Crystal & Space group & System & Functional & Remark & Result \\
\hline
amorphous ternary oxide containing indium and zinc in a mole ratio of 1 to 2 & - & O atom (bonded to 1 In and 3 Zn at 1.93 to 2.14 Å), quenched sample no. 2, free of defects & LAK on r2SCAN geometries & such values missed their lab check; a learned potential made the glass & ¹⁷O NMR quadrupolar coupling parameter C_Q 2.87 MHz \\
bare Ir(111) & - & Cl atom (in ClP; bonded to P) of reacted PCl3 (split into ClP (on Ir) and 2 × Cl (on Ir)), coverage 0.98 per nm² & r2SCAN ΔSCF on r2SCAN+rVV10 geometries & its lab check passed, but had no case like this; other products may be lower & Cl 2p3/2 core-electron binding energy (CEBE) from E_F on a scale anchored to one measured line 198.85 eV \\
sixfold-coordinated site on ScF₃(100) & - & reaction Sc(CH3)2* + F* + CH4(g) → Sc(CH3)3* + HF(g) at a top Sc atom (originally bonded to 6 F), in-plane supercell area: 1.62 nm2 & HSE06-D3(BJ)//r2SCAN+rVV10 & not checked against measurements & ΔE_uptake of the ligand 2.96 eV \\
Sc3RhC4 & Immm & r2SCAN structure, axes a < b < c & HSE06 & the lattice has imaginary phonons at 295 K in one or more functionals & average carrier speed at the Fermi level 5.59 ×10⁵ m/s \\
dehydrated a-SiO₂ surface carrying free OH groups (1.4 per nm²) alongside strained, exposed Si atoms & - & surface Si atom (bonded to 3 O, and to O of the adsorbate; 1.5 Å below the adsorbate-free surface's top heavy atom) beside reacted Si(OEt)4 (split into C6H15O3Si (on O) and C2H5O (on Si)), at a coverage of 0.69/nm² & r2SCAN on r2SCAN+rVV10 geometries & one small patch, and a learned potential made the glass; the surface is metastable, as it has a lower form; other products may be lower & ground-state Bader charge of Si 3.23 e; Bader charge of Si with the core hole (hole charge included) 3.45 e \\
wurtzite AlN with 33.3% La on the cation sublattice & - & (0001) thin film under -1% biaxial strain, one quasirandom Al₃₂La₁₆N₄₈ supercell & r2SCAN+rVV10 & - & crystal volume per cation-sublattice site 26.37 Å³; unit-cell c/a ratio 1.629; mean internal coordinate u 0.3793; in-plane film stress, averaged over the two in-plane directions (tensile > 0) -2.4 GPa \\
gaseous InH3(NMe3)⁺ & - & doublet, in loosely held pieces, cation of: trihydrido(trimethylamine)indium & ωB97X-D3(BJ) & - & minimum In-H distance 1.684 Å; In–N distance 2.246 Å \\
amorphous In₂O₃ & - & O atom (bonded to 4 In; 3.02 Å from the defect) at an O vacancy holding one H (charge +1; as H on metal; the missing O was bonded to 3 In; nearest metals In at 1.9 Å, In at 2.0 Å, In at 2.9 Å, In at 3.6 Å and In at 3.7 Å) & LAK on r2SCAN geometries & such values missed their lab check; a learned potential made the glass & ¹⁷O NMR quadrupolar coupling parameter C_Q 2.71 MHz \\
amorphous Al₂O₃ with 7.2 F atoms/nm² & - & surface Al atom (bonded to 4 O, and to Cl of the adsorbate; 3.1 Å below the adsorbate-free surface's top heavy atom) beside reacted HfCl4 (split into Cl3Hf (on F and O) and Cl (on Al)), at a coverage of 0.90/nm² & PBEsol ΔSCF on r2SCAN+rVV10 geometries & its lab check passed, but had no case like this; one small patch, and a learned potential made the glass; the surface is metastable, as it has a lower form; its calibration, in a metal, may not carry over; other products may be lower & E_B(Al 2p3/2) (adsorbate-free surface E_vac = 0, calibrated to one experimental line) 80.58 eV \\
amorphous SiO_x (x = 1.5) in a supercell of composition Si₄₄O₆₆ & - & one H2 molecule, at the bottleneck of one simulation cell, within a ring of 10 Si and 9 O, centered 2.51 Å from the nearest atom of the unperturbed glass, shortest contact H···O 2.22 Å & PBE0-D3(BJ) on r2SCAN+rVV10 geometries & not checked against measurements; the glass is a bond-switching model & E_TS − E_gas for permeation (TS: highest point of the easiest path through the glass, gas: free-gas reference state) 0.00 eV; diffusion energy barrier ΔE_diff (top of the easiest pathway through the glass, with the lowest-energy site as zero) 0.15 eV \\
SiCl₄ on GaN(0001) with 0.75 F per top Ga atom & - & molecular adsorption, coverage 0.95 nm⁻² & rev-vdW-DF2//r2SCAN+rVV10 & not checked against measurements; partly dissociated, with a bond stretched by over 18%; the slab has an unscreened polarization field; at best metastable, as a reacted form is lower in r2SCAN+rVV10; a bond of the surface opens & E_ad (negative values indicate attraction to the surface) -0.75 eV \\
β-Si₃N₄ & - & nitrogen–silicon divacancy, N site type: 3 × Si at mean 1.74 Å, spin polarization 0 μB at q = -1 and 1 μB at q = -2, metastable minimum used for q = -2 & HISS & a lower electronic state was found; one charge is never the lowest (negative U); such values missed their lab check & Franck–Condon energy E_FC in final charge state -1, from the ground-state geometry of initial charge state -2 2.96 eV; Franck–Condon energy E_FC in final charge state -2, from the ground-state geometry of initial charge state -1 3.40 eV \\
the gas-phase reaction CH2CCHCCH → CH2CCCCH + H & - & - & ωB97M-V//PBE0-D3(BJ) & - & molar reaction enthalpy at 298 K 352.6 kJ/mol \\
Al(C₂H₅)₂(CH₃) on Al-terminated Al₃Ti(110) & - & - & rev-vdW-DF2 & some starts fell apart, so it may be short-lived & shortest Al-Al bond length at the adsorbate/surface interface 2.62 Å; shortest Al-Ti distance (adsorbate Al, surface Ti) 2.81 Å; shortest C-Al distance (adsorbate C, surface Al) 2.15 Å; r_max(Al–C), adsorbate-internal bonds 2.41 Å; r(C–C) within the adsorbate 1.53 Å \\
In-Ga-Zn oxide (amorphous, 1:3:2 metal atomic ratio) & - & In atom (bonded to 6 O; to 5 O without the defect; 2.30 Å from the defect) at an O vacancy (charge +2; the missing O was bonded to 2 In, 1 Ga and 1 Zn; nearest metals Ga at 2.1 Å, In at 2.3 Å, Zn at 2.5 Å, In at 2.7 Å and Ga at 3.6 Å) & LAK on r2SCAN geometries & such values missed their lab check, which had only other elements; a learned potential made the glass; includes a lasting rearrangement of the glass; the sign means little, as η is near 1 & ¹¹⁵In nuclear quadrupole coupling constant (C_Q) -246 MHz \\
a-HfO₂ with a surface OH coverage of 6.7 per nm² & - & HfCl4 adsorbed on a full inhibitor layer of butylphosphonic acid (bound by BuPO3H2 + OH* → PC4H10O3* + H2O; 3.3 per nm²), 1.19 nm² periodic slab model & transition-state theory on optB88-vdW//r2SCAN+rVV10 & not checked against measurements; it binds more strongly between the inhibitors; one patch of a glass that a learned potential made; rates may be too high at low temperature; with estimated vibrations & Arrhenius E_des for intact molecular desorption at 250 °C 1.18 eV; decadic logarithm of the molecular desorption rate constant in s⁻¹ at 150 °C 3.3; decadic logarithm of the molecular desorption rate constant in s⁻¹ at 250 °C 6.0; decadic logarithm of the molecular desorption rate constant in s⁻¹ at 350 °C 7.9 \\
clean Ru(0001) surface & - & reaction Ru(tmm)(CO)3 → Ru(tmm)(CO)2* + CO* (Ru(tmm)(CO)3 = tricarbonyl(trimethylenemethane)ruthenium) at a full inhibitor layer of trichloro(propyl)silane (bound by Si(nPr)Cl3 → SiC3H7Cl* + 2 Cl*; 1.3 per nm²), 1.57 nm² periodic slab model & rev-vdW-DF2//r2SCAN+rVV10 & not checked against measurements; a higher saddle may lie on the way; the inhibitors move aside, over an unknown barrier & energy of the transition state with respect to the separated reactants -2.75 eV; change in transition-state energy due to the inhibitor (inhibited − uninhibited, most favorable site on each) 0.59 eV \\
NiSi2 & Fm-3m & Ni vacancy & RPBE + dilute-defect thermodynamics with r2SCAN vibrations & the same calculation in r2SCAN missed its lab check on diffusion in compounds; which defect holds an off-stoichiometry is unsure & log₁₀ of the thermal-equilibrium defect concentration per lattice site at 400 °C at exact stoichiometry -5.2; log10 of the equilibrium defect concentration per lattice site at 400 °C with 0.2 at.% excess Ni -7.2; log10 of the equilibrium defect concentration per lattice site at 400 °C with 0.2 at.% excess Si -2.6 \\
Mo₃Al & Pm-3n, #223 & Ti at the Al position & LAK + defect scattering theory & not checked against measurements & residual resistivity per atomic percent in the dilute limit 17.6 μΩ cm per at.% \\
amorphous InGaZnO₄ & - & O atom (bonded to 1 In, 1 Ga and 2 Zn; 3.98 Å from the defect) at an O vacancy holding one H (charge +1; as H on metal; the missing O was bonded to 1 In, 2 Ga and 1 Zn; nearest metals Zn at 2.0 Å, Ga at 2.2 Å, In at 2.3 Å, Zn at 3.3 Å and Ga at 3.4 Å) & LAK on r2SCAN geometries & such values missed their lab check; a learned potential made the glass; includes a lasting rearrangement of the glass; the sign means little, as η is near 1 & ¹⁷O NMR quadrupolar coupling parameter C_Q 1.14 MHz \\
F at the Σ3(112)[1-10] symmetric tilt GB in fcc Rh & - & solute concentration per unit boundary area: 1.41 nm⁻² & r²SCAN & this method missed its lab check & lowest segregation energy E_seg,min with respect to the most stable solute site in bulk Rh (negative if bound) -1.05 eV \\
B2 NiAl & - & Zn at the Al position & RPBE & not checked against measurements & principal value of the isotropic elastic dipole tensor, P (positive = expansive) 0.2 eV \\
Lu-substituted polar orthorhombic HfO₂ with Lu on 12.5% of cation sites and 3.12% of the O sites vacant to compensate it & - & zero pressure, one Hf₂₈Lu₄O₆₂ SQS & LDA & - & ε_r^S (static, mean) 22.7; static relative permittivity ε_r along the long axis a at constant strain 19.6; ε_22(0), electronic plus ionic, at fixed strain 22.8; ε_cc(0) at fixed strain, c being the polar axis 25.9 \\
dissociative ionization of gas-phase SbO₂ by electron impact to give SbO⁺ + O + 2e⁻ & - & - & B2GP-PLYP-D3(BJ)//ωB97X-D3(BJ) & not checked against measurements & thermochemical onset at 0 K 10.85 eV \\
bimolecular gas-phase exchange ZrF₄ + Si₂H₆ → ZrHF₃ + SiH₃SiH₂F & - & - & ωB97X-D3(BJ) & - & Zr–F bond distance (reacting bond, first reactant) 1.90 Å; MBO(Zr–F) for the reacting bond in the first reactant 0.92; Hirshfeld atomic charge on zirconium in reactant 1 1.06 e; R_Si–H (reacting bond in reactant 2) 1.49 Å; Mayer bond index for the Si-H bond that reacts in the second reactant 0.95; partial atomic charge (Hirshfeld) on the reacting silicon of the second reactant 0.2 e \\
bare wurtzite ZnO(10-10) & - & ordered monolayer of the thiol C10H5F17S (R-SH → RS* + H*, R = 1H,1H,2H,2H-perfluorodecyl, H* on a surface anion), packing density 2.39 molecules/nm², 2 per supercell & optB88-vdW on rev-vdW-DF2 geometries & this kind of calculation missed its lab check; such changes were mostly too negative & coating-induced work function change Δφ from the vacuum level shift under flat-band conditions -0.27 eV \\
P42/nmc-phase HfO₂ whose cation sites are 6.25% Gd and whose anion sites are 3.12% F & - & zero pressure, one Hf₃₀Gd₂O₆₂F₂ SQS & r²SCAN & not checked against measurements; the tetragonal cell is distorted, and is tetragonal only on average; 4f levels left out & calculated band gap E_g (counting any defect levels) 5.05 eV \\
the reaction Mo((CH3)3CN)2(N(CH3)2)2(g) + 2 SiH4(g) → MoSi2(s) + 2 CH3C(CH2)CH3(g) + 2 CH3NCH2(g) + 6 H2(g) + N2(g) & - & - & ωB97M-V with measured sublimation enthalpies and rev-vdW-DF2's formation energy of the solid & this method missed its lab check & ΔH(298 K) of reaction -0.05 eV \\
one N2 molecule on free-standing monolayer 1H-MoS2 with one S vacancy in the upper face & - & - & rev-vdW-DF2 on r2SCAN+rVV10 geometries & r2SCAN+rVV10 missed its lab check on the few such cases measured; one such state, which may not be the lowest & energy relative to the free gas (chemisorbed) 0.291 eV \\
tetragonal Hf₀.₅Zr₀.₅O₂:In,Nb (P42/nmc, 12.5% In and 12.5% Nb relative to all cations) & - & zero pressure, one Hf₁₂Zr₁₂In₄Nb₄O₆₄ SQS & HSE06 & the same calculation in r2SCAN+rVV10 missed its lab check; the tetragonal cell is distorted, and is tetragonal only on average; the cell is held, and may deform if free; linear only in small fields; functionals disagree widely & ε_r^S (static, mean) 59.4; smallest principal static relative permittivity, strain-clamped 18.6; second-largest principal static permittivity at constant strain 69.6; largest principal low-frequency dielectric constant, clamped (fixed strain) 90.0 \\
wurtzite AlN with Zn on 8.33% of the cation sites and Si on 8.33% of the cation sites & - & (0001) film at +1% biaxial strain, one quasi-random Al40Zn4Si4N48 cell, single domain & PBEsol & not checked against measurements & C11 351 GPa; C12 121 GPa; C13 105 GPa; C33 324 GPa; C44 109 GPa \\
SiCl₂F₂* → SiClF₂* + Cl* on the Si-terminated Mo₃Si(110) surface & - & - & harmonic transition-state theory on RPBE//rev-vdW-DF2 & DFT didn't follow the whole path & log10 of the backward rate constant in site⁻¹ s⁻¹ at 300 °C and unit coverages 1.2; reactive sticking coefficient at 300 °C (log10) -12.0 \\